DFT results

[r2SCAN] Ba3Al3N5 [P-1]: mean electron effective mass = 1.25 electron masses
[HSE06 with spin-orbit coupling where it matters, over all directions] In3AsTe3 [Cm, monoclinic], carriers: both: mean electron effective mass = 0.10 electron masses
[r2SCAN+rVV10] GaScO3 [P63cm, hexagonal]: mean electron effective mass = 0.46 electron masses
[r2SCAN, over all directions] In4Bi2S9 [P21/m, monoclinic]: mean electron effective mass = 0.46 electron masses
[HSE06 with spin-orbit coupling where it matters, over all directions] calcite-type AlBO3: mean electron effective mass = 0.95 electron masses
[HSE06 with spin-orbit coupling where it matters, over all directions] AlYN2 [Pna21, orthorhombic]: mean electron effective mass = 0.85 electron masses
[r2SCAN+rVV10, without spin-orbit coupling, over all directions] CdCu2SiTeSe3 [Cm, monoclinic]: mean electron effective mass = 0.12 electron masses
[r2SCAN+rVV10, without spin-orbit coupling, over all directions] Ag2CdGeS4 [Pmn21]: mean electron effective mass = 0.18 electron masses
[HSE06 with spin-orbit coupling where it matters, over all directions] beta-Sr2SiO4: mean electron effective mass = 0.43 electron masses
[r2SCAN] CdLi2SiO4 [Pmn21, orthorhombic]: mean electron effective mass = 0.44 electron masses
[r2SCAN+rVV10, without spin-orbit coupling, over all directions] LaGeS3 [P21/c]: mean electron effective mass = 1.22 electron masses
[r2SCAN+rVV10, without spin-orbit coupling, over all directions] Cu2HgSiS4 [Pmn21]: mean electron effective mass = 0.23 electron masses
[HSE06 with spin-orbit coupling where it matters, over all directions] Sn3Ba2O8 [C2/m, monoclinic]: mean electron effective mass = 0.38 electron masses
[r2SCAN, without spin-orbit coupling, over all directions] Zn3CdSe4 [P-43m, cubic]: mean electron effective mass = 0.13 electron masses
[HSE06 with spin-orbit coupling where it matters, over all directions] byströmite (MgSb2O6): mean electron effective mass = 0.32 electron masses
[r2SCAN, without spin-orbit coupling, over all directions] Sr3B2S6 [C2/c, monoclinic]: mean electron effective mass = 1.83 electron masses
[r2SCAN, without spin-orbit coupling, over all directions] SnTi2CaO6 [Amm2, orthorhombic]: mean electron effective mass = 1.52 electron masses
[HSE06 with spin-orbit coupling where it matters, over all directions] Ga2GeTe [I-42d, tetragonal], carriers: electrons: mean electron effective mass = 0.06 electron masses
[r2SCAN+rVV10, without spin-orbit coupling, over all directions] wolframite-type ScNbO4 [P2/c]: mean electron effective mass = 2.31 electron masses
[HSE06 with spin-orbit coupling where it matters, over all directions] Al4SiC4 [P63mc, hexagonal]: mean electron effective mass = 0.34 electron masses
[HSE06 with spin-orbit coupling where it matters, over all directions] PtAgO2 [P2/m, monoclinic]: mean electron effective mass = 0.59 electron masses
[r2SCAN+rVV10] GaInAsP [R3m, rhombohedral]: mean electron effective mass = 0.08 electron masses
[r2SCAN+rVV10] BaSbO2Cl [Cmcm, orthorhombic]: mean electron effective mass = 0.88 electron masses
[r2SCAN+rVV10] BaBiO2Cl [Cmcm]: mean electron effective mass = 0.89 electron masses